r2SCAN+rVV10 predicts that a free-standing rock-salt (Fm-3m) MgO(100) slab with 8 cation layers (2×2 cell, with 4 HF taken up on each face per 35 Å² cell) (remark: not checked against measurements; it may have no barrier to the lower form; sensitive to the arrangement of H; only metastable; the k-mesh can miss a band edge) has an ionization energy of the surface with the higher vacuum level of 8.72 eV, an ionisation potential referenced to the lower of the two faces' vacuum levels of 6.35 eV, an EEA on the high-vacuum-level side of the film of 3.62 eV, a χ (surface with lower E_vac) of 1.25 eV and a calculated band-gap energy (counting any surface states) of 5.10 eV. one-shot HSE06 on r2SCAN+rVV10 orbitals and geometries gives an unsupported (112) thin film of I41/amd anatase TiO2 with a thickness of 2 metal-atom layers (bare) (remark: not checked against measurements; the film left that phase as it relaxed, and what it became depends on the search; one-shot gaps come out too wide in this compound; the k-mesh can miss a band edge) a mean electron affinity of the two faces of 3.73 eV and a calculated band-gap energy (counting any surface states) of 5.58 eV. ωB97X-D3(BJ) predicts that gaseous NbF2Cl (name: chlorodifluoroniobium) has a Hirshfeld charge of the niobium atom of 0.78 e, a Hirshfeld atomic charge of each F of -0.26 e, a Hirshfeld charge of the chlorine atom of -0.25 e, a spin population (Hirshfeld) of the niobium atom of 1.85, a spin population (Hirshfeld) of each fluorine atom of 0.02 and a spin population (Hirshfeld) of the chlorine atom of 0.11. PBE0-D3(BJ)//ωB97X-D3(BJ) gives the electron-attachment-induced fragmentation of vapor-phase CF2Br2 into CF2Br⁻ and neutral Br (remark: not checked against measurements) a 0 K thermochemical limit for the reaction of 0.61 eV. RPBE//rev-vdW-DF2 predicts that an adlayer of N(CH3)2 on N/Ti-terminated TiN(100) (1.07 nm² cell) (remark: not checked against measurements) has an integral formation energy per adsorbate at 0.9 nm⁻² coverage, vs. CH4(g), NH3(g) and H2(g) of 2.24 eV, an integral formation energy per adsorbate at 1.9 nm⁻² coverage, vs. CH4(g), NH3(g) and H2(g) of 2.26 eV, an integral formation energy per adsorbate at 2.8 nm⁻² coverage, vs. CH4(g), NH3(g) and H2(g) of 2.29 eV, an integral formation energy per adsorbate at 3.7 nm⁻² coverage, vs. CH4(g), NH3(g) and H2(g) of 2.31 eV, an integral formation energy per adsorbate at 4.7 nm⁻² coverage, vs. CH4(g), NH3(g) and H2(g) of 2.54 eV and an integral formation energy per adsorbate at 5.6 nm⁻² coverage, vs. CH4(g), NH3(g) and H2(g) of 2.89 eV. PBEsol ΔSCF on HSE06 geometries predicts that a Hf atom (bonded to 8 O at 2.10 to 2.38 Å; 5.0 Å into the amorphous HfO2 from the interface) in a stack of HfO2/Ge(001) interface (remark: atoms' shifts narrowly missed their lab check; one small model of the interface; the frozen core made Hf's shifts 21% too large in test molecules) has a Hf 4f binding energy shift relative to the average inside the amorphous HfO2 of 0.34 eV, an initial-state Hf 4f core-level shift with respect to the average line position inside the a-HfO2 of 0.42 eV and a core-hole screening contribution to the Hf 4f shift with respect to the average line in the interior of the amorphous HfO2 of -0.08 eV. harmonic transition-state theory on optB88-vdW//rev-vdW-DF2 gives the bond scission of adsorbed N2O that gives NO* and N* on molybdenum (110) (remark: the same calculation in rev-vdW-DF2 missed its lab check on barriers; it probably has a faster way to split; only an estimate, as no saddle converged; a reactant or product has no intact minimum) a common logarithm of the rate constant of the back reaction in s⁻¹ per site, at 300 °C and unit coverages of -9.5. CCSD(T)//PBE0-D3(BJ) gives the gas-phase reaction GeH3(NEtMe) → GeH2 + HNEtMe (remark: not checked against measurements) a ΔH(298 K) of reaction of 147.3 kJ/mol. RPBE//rev-vdW-DF2 predicts that the decomposition of surface-bound CH3NH to surface-bound CH3 and NH on aluminum-terminated Al3Ta(110) (remark: the program warned about an electronic state) has an activation energy from the adsorbed reactant of 2.11 eV. RPBE//rev-vdW-DF2 gives the bond scission of adsorbed CH3N(C)CH2CCH2 that gives CH3N(C)CH2CCH* and H* on nickel (111) (remark: not checked against measurements) a ΔrE for separately adsorbed species of -0.68 eV. DD-r2SCAN gives the Be_Si defect in quartz (SiO2) (space group P3221) (net spin 1 μB at charge -1 and 0 μB at charge -2) (remark: such values missed their lab check) an energy released on relaxing charge state -1 from the equilibrium geometry of charge state -2 to its own of 1.53 eV, a S (q = -1, from the q = -2 geometry) of 30, an effective phonon energy at charge -1, -1/-2 configuration coordinate of 44 meV, an energy released on relaxing charge state -2 from the equilibrium geometry of charge state -1 to its own of 1.90 eV, a S (q = -2, from the q = -1 geometry) of 27 and an effective phonon energy at charge -2, -1/-2 configuration coordinate of 65 meV. HSE06 predicts that B on Si's site next to In on Si's site in diamond cubic Si (space group Fd-3m) (charge -1, spin 1/2, about C3v symmetry, nucleus: B with 3 Si at 2.04 Å and 1 In at 2.46 Å, part of the defect and with the most spin) (remark: in a test radical the isotropic part was over 25% off the all-electron value) has an A(¹¹B) principal value (smallest in magnitude) of 7.03 MHz, a ¹¹B principal hyperfine component A2 (intermediate in magnitude) of 7.03 MHz, a ¹¹B hyperfine tensor eigenvalue of largest magnitude of 59.7 MHz and a core-polarization correction to the ¹¹B Fermi-contact hyperfine coupling of -24.1 MHz. PBE0-D3(BJ)//ωB97X-D3(BJ) gives the gas-phase dissociative electron attachment e⁻ + Ge(SiMe3)Cl3 → GeCl3⁻ + SiMe3 (remark: not checked against measurements) a 0 K thermochemical limit for the reaction of -0.41 eV. r2SCAN+rVV10 predicts that an inhibitor layer of butanethiol (bound by BuSH + F* → C4H9S* + HF) on amorphous HfO2 with 6.7 F per nm² (1.19 nm² cell) (remark: this method missed its lab check on layers' densities and losses; one patch of a glass that a learned potential made; sensitive to the site; the slab has a lower form; this layer may not form) has a reaction energy per added molecule from 0 to 0.8 per nm² of 0.01 eV, a reaction energy per added molecule from 0.8 to 1.7 per nm² of 0.29 eV, a reaction energy per added molecule from 1.7 to 2.5 per nm² of 0.25 eV and a reaction energy per added molecule from 2.5 to 3.3 per nm² of 0.68 eV. rev-vdW-DF2 predicts that Si3H8 adsorbed on Ni/Si-terminated NiSi(111) precovered with 2.6 Si per nm² (1.16 nm² cell) has a total net Bader charge summed over the adsorbate atoms of -0.05 e, a ΔΦ (after minus before adsorption) of -0.09 eV and a maximum harmonic vibrational wavenumber of the adsorbate of 2152 cm^-1. r2SCAN+rVV10 predicts that aniline adsorbed on bare α-MoO3(010) (coverage 0.77 per nm², intact) (remark: the gap nearly closes, so it's sensitive to the cell and method) has a q_ads (Bader, net) of 0.54 e, a ΔE_vac on adsorption of -1.20 eV and a size of the Hirshfeld-partitioned spin moment on the adsorbed species of 0.52 μB.